{"compound": "Zr₄PtZn", "system": "(100) surface slab, thickness ≈ 11 Å, indexed as {001} in the underlying tetragonal cell, Ti substituted for the outermost Zr", "method": "PBEsol", "mean distance to the nearest neighbour [Å]": 2.697, "height between the outermost atoms [Å]": 8.594, "distance from a replaced site to the nearest atom of the rest of the film [Å]": 2.508}
{"compound": "CdGeBr6", "space_group": "R3", "system": "sheet, 1 layer", "method": "r2SCAN+D3(BJ)", "mean distance to the nearest neighbour [Å]": 2.534, "height between the outermost atoms [Å]": 2.959, "lattice constant a [Å]": 6.684}
{"compound": "rhombohedral Y₄CdAs₄S", "space_group": "No. 160", "system": "(112̄0) slab, 4.5 Å thin film", "method": "PBE", "mean distance to the nearest neighbour [Å]": 2.731, "distance between the film's outermost nuclei [Å]": 2.156, "shortest distance between two atoms [Å]": 2.524}
{"compound": "Al5AsSb4", "space_group": "R3m", "system": "(11-20) surface, 6.4 Å film", "method": "PBEsol", "mean distance to the nearest neighbour [Å]": 2.603, "distance between the film's outermost nuclei [Å]": 4.924, "shortest distance between two atoms [Å]": 2.432}
{"compound": "rhombohedral ordered Cd₀.₅Zn₀.₅O", "space_group": "No. 160", "system": "(112̄0) slab, 10.1 Å thin film", "method": "PBEsol", "mean distance to the nearest neighbour [Å]": 1.977, "distance between the film's outermost nuclei [Å]": 8.922, "shortest distance between two atoms [Å]": 1.857}
{"compound": "rhombohedral AlBAs₂", "space_group": "No. 160", "system": "(112̄0) slab, 9.3 Å thin film", "method": "PBE", "mean distance to the nearest neighbour [Å]": 2.163, "distance between the film's outermost nuclei [Å]": 8.358, "shortest distance between two atoms [Å]": 2.058}
{"compound": "rhombohedral GaInO₃", "space_group": "No. 148", "system": "(0001) slab, 9.4 Å thin film", "method": "PBEsol", "mean distance to the nearest neighbour [Å]": 1.984, "distance between the film's outermost nuclei [Å]": 7.191, "shortest distance between two atoms [Å]": 1.908}
{"compound": "MgZn2Te3", "system": "(100) film, about 11 Å thick ({110} on the underlying cubic axes), with Se for the outermost Te", "method": "PBEsol", "mean distance to the nearest neighbour [Å]": 2.532, "height between the outermost atoms [Å]": 8.677, "distance from a replaced site to the nearest atom of the rest of the film [Å]": 2.422}
{"compound": "HfTiO4", "space_group": "P21", "system": "(100) surface, 4.9 Å film", "method": "PBE", "mean distance to the nearest neighbour [Å]": 1.918, "distance between the film's outermost nuclei [Å]": 4.163, "shortest distance between two atoms [Å]": 1.779}
{"compound": "orthorhombic ZrS₂", "space_group": "No. 29", "system": "(100) slab, 6.4 Å thin film", "method": "r²SCAN", "mean distance to the nearest neighbour [Å]": 2.426, "distance between the film's outermost nuclei [Å]": 5.324, "shortest distance between two atoms [Å]": 2.339}
{"compound": "rhombohedral Bi₂Te₂S", "space_group": "No. 166", "system": "two-dimensional structure, 1-layer slab", "method": "PBE+D3(BJ)", "mean distance to the nearest neighbour [Å]": 3.006, "height between the outermost atoms [Å]": 7.070, "lattice constant a [Å]": 4.218}
{"compound": "MnBi2Te4", "space_group": "R-3m", "system": "sheet, 2 layers", "method": "PBE+D3(BJ)", "mean distance to the nearest neighbour [Å]": 2.971, "height between the outermost atoms [Å]": 24.31, "mean spacing of the layers [Å]": 13.49}
{"compound": "wurtzite ZnS", "space_group": "P63mc", "system": "(11-20) surface, 5.8 Å film", "method": "PBE", "mean distance to the nearest neighbour [Å]": 2.295, "distance between the film's outermost nuclei [Å]": 4.069, "shortest distance between two atoms [Å]": 2.264}
{"compound": "rhombohedral CuScAsCl", "space_group": "No. 160", "system": "two-dimensional structure, 2-layer stack", "method": "PBE+D3(BJ)", "mean distance to the nearest neighbour [Å]": 2.464, "height between the outermost atoms [Å]": 10.99, "mean spacing of the layers [Å]": 7.019}
{"compound": "tetragonal NiSi₂", "space_group": "No. 140", "system": "(100) slab, 5.5 Å thin film", "method": "PBEsol", "mean distance to the nearest neighbour [Å]": 2.271, "distance between the film's outermost nuclei [Å]": 4.176, "shortest distance between two atoms [Å]": 2.266}
{"compound": "Heusler MnCo2Si", "space_group": "Fm-3m", "system": "(110) surface, 3.9 Å film", "method": "LDA", "mean distance to the nearest neighbour [Å]": 2.321, "distance between the film's outermost nuclei [Å]": 2.213, "shortest distance between two atoms [Å]": 2.314}
{"compound": "monoclinic In₆Al", "space_group": "No. 12", "system": "(100) slab, 5.8 Å thin film", "method": "PBE", "mean distance to the nearest neighbour [Å]": 3.132, "distance between the film's outermost nuclei [Å]": 4.543, "shortest distance between two atoms [Å]": 3.087}
{"compound": "tetragonal ordered RbCl₀.₅Br₀.₅", "space_group": "No. 123", "system": "(110) slab, 8.7 Å thin film", "method": "PBE", "mean distance to the nearest neighbour [Å]": 3.461, "distance between the film's outermost nuclei [Å]": 6.011, "shortest distance between two atoms [Å]": 3.393}
{"compound": "TaMo4", "system": "(0001) film, about 14 Å thick ({111} on the underlying cubic axes), with W for the outermost Mo", "method": "PBEsol", "mean distance to the nearest neighbour [Å]": 2.622, "height between the outermost atoms [Å]": 12.13, "distance from a replaced site to the nearest atom of the rest of the film [Å]": 2.461}
{"compound": "orthorhombic SrAg₂", "space_group": "No. 74", "system": "(110) slab, 10.1 Å thin film", "method": "PBEsol", "mean distance to the nearest neighbour [Å]": 2.897, "distance between the film's outermost nuclei [Å]": 9.202, "shortest distance between two atoms [Å]": 2.725}
{"compound": "In2PAs", "space_group": "R3m", "system": "(11-20) surface, 6.4 Å film", "method": "PBE", "mean distance to the nearest neighbour [Å]": 2.590, "distance between the film's outermost nuclei [Å]": 4.899, "shortest distance between two atoms [Å]": 2.543}
{"compound": "tetragonal Fe₂PBr", "space_group": "No. 99", "system": "two-dimensional structure, 3-layer stack", "method": "rev-vdW-DF2", "mean distance to the nearest neighbour [Å]": 2.346, "height between the outermost atoms [Å]": 14.96, "mean spacing of the layers [Å]": 5.808}
{"compound": "trigonal TaWMo", "space_group": "No. 156", "system": "(112̄0) slab, 9.1 Å thin film", "method": "PBE", "mean distance to the nearest neighbour [Å]": 2.687, "distance between the film's outermost nuclei [Å]": 6.819, "shortest distance between two atoms [Å]": 2.657}
{"compound": "orthorhombic IrSi", "system": "(001) slab, 9.4 Å thin film", "method": "PBEsol", "mean distance to the nearest neighbour [Å]": 2.384, "distance between the film's outermost nuclei [Å]": 8.235, "shortest distance between two atoms [Å]": 2.373}